r2SCAN+rVV10 predicts that Ti3Al2O (space group P4132, #213) has a formation energy of -1.3 eV/atom. r2SCAN+rVV10 predicts that LiGeSbTe3 (space group Cm) has a formation energy of -0.3 eV/atom. r2SCAN+rVV10 predicts that C4H10N2S (space group P21/c) has a formation energy of -0.2 eV/atom. r²SCAN gives HfZrOs2 (space group Fm-3m) a formation energy of -0.7 eV/atom. r2SCANh gives Cu15AuSi8Se16S8 (space group P1, #1) a formation energy of -0.4 eV/atom. r2SCAN+U predicts that β-Zn2V2O7 (space group C2/m) has a formation energy of -2.1 eV/atom. r²SCAN predicts that Ni6Pt5 (space group P1) (no spin) has a formation energy of 0.0 eV/atom. r²SCAN predicts that Ca3Si2O7 (space group Ima2, #46) has a formation energy of -3.3 eV/atom. Experiment gives Ca3Si2O7 (P21/c) a formation enthalpy of -3.3922 eV/atom (298 K). r²SCAN gives Sc4Ni2In5 (space group Pbam, #55) a formation energy of -0.5 eV/atom. optB86b-vdW predicts that BePt17O36 (space group P-3m1, #164) has a formation energy of -0.6 eV/atom. r²SCAN gives Fe2TiAl (space group Fm-3m, #225) a formation energy of -0.3 eV/atom. r²SCAN gives V6O13 (space group Fmmm) a formation energy of -2.6 eV/atom. In the lab, V6O13 (C2/m) shows a formation enthalpy of -1062 kcal/mol (298 K). r²SCAN gives FeRh5Al4 (space group P4/mmm) a formation energy of -1.0 eV/atom. r²SCAN gives Nb3WMo6 (space group P21/m) a formation energy of -0.1 eV/atom. r2SCAN+rVV10 predicts that Mg2CdTe3 (space group P3m1) has a formation energy of -0.9 eV/atom. r²SCAN gives Pr6GeN4 (space group Cmcm) a formation energy of -1.3 eV/atom. r2SCAN+rVV10 gives NaAlTe3 (space group P21/c) a formation energy of -0.6 eV/atom. r2SCANh predicts that HgZn3S4 (space group Pmn21) has a formation energy of -0.8 eV/atom. r2SCAN+rVV10 gives CsSb2O4(PO4) (space group C2/m) a formation energy of -2.0 eV/atom. r²SCAN predicts that FeCo5Ga4 (space group P4/mmm, #123) has a formation energy of -0.2 eV/atom. r2SCAN+rVV10 predicts that La5Bi2Sb2 (space group C2/m, #12) has a formation energy of -1.2 eV/atom. r2SCANh gives Ag17CuIn9Al9O36 (space group P3m1, #156) a formation energy of -1.6 eV/atom. r2SCAN+rVV10 gives Zn2AsN3 (space group Cmc21, #36) a formation energy of -0.2 eV/atom. r²SCAN predicts that FeNi8 (space group I4/mmm, #139) has a formation energy of -0.1 eV/atom.